Calculated properties

According to hybrid DFT (HSE06), Pb1 Po2 Sn1 (space group R-3m, rhombohedral) (remark: doubtful: it includes the strain energy of another functional's geometry) has an E_form of -0.25 eV/atom.
According to hybrid DFT (HSE06), Co3Si3Ge (space group Cm) has an E_form of -0.04 eV/atom.
At the DFT (r2SCAN) level, Fe5Al8 (space group I-43m) shows an E_form of -0.20 eV/atom.
Measurements on Mg3 Pr1 (Fm-3m) find a formation enthalpy of -46.7 kJ/mol. At the mBEEF level, Mg3 Pr1 (space group Fm-3m, cubic) (remark: doubtful: it includes the strain energy of another functional's geometry) shows an E_form of -0.18 eV/atom.
According to r2SCAN-L, Ge1 Pt1 Zr1 (space group Pnma, orthorhombic) (remark: doubtful: it includes the strain energy of another functional's geometry) has an E_form of -0.95 eV/atom.
At the TPSS level, Hf1 Nb3 O8 (space group Pmmm, orthorhombic) (remark: doubtful: it includes the strain energy of another functional's geometry) shows an E_form of -2.76 eV/atom.
Experiment gives N2 Zn3 (Ia-3) a formation enthalpy of -22.6 kJ/mol (cubic, 298 K). According to hybrid DFT (HSE06), N2 Zn3 (space group Ia-3, cubic) has an E_form of 0.06 eV/atom.
According to SCAN+rVV10, Cu2 K1 Na1 Te2 (space group P-3m1, trigonal) (remark: doubtful: it includes the strain energy of another functional's geometry) has an E_form of -0.60 eV/atom.
At the r2SCAN+D3(BJ) level, Zr2Ti2SeS7 (space group Cm) shows an E_form of -1.67 eV/atom.
According to SevenNet-l3i5 (machine-learned potential), Ag2 Mg1 Sn1 Te4 (space group I-42m, tetragonal) has an E_form of -0.34 eV/atom.
According to WC, Ca2IrPtSn4 (space group Amm2) (remark: doubtful: it includes the strain energy of another functional's geometry) has an E_form of -0.69 eV/atom.
According to MACE-MPA-0 (machine-learned potential), Ir1 Ni2 Pd1 Si8 Ta4 (space group Cm, monoclinic) (remark: doubtful: it relaxed to a cell whose proportions differ from the given one's by over 8%) has an E_form of -0.40 eV/atom.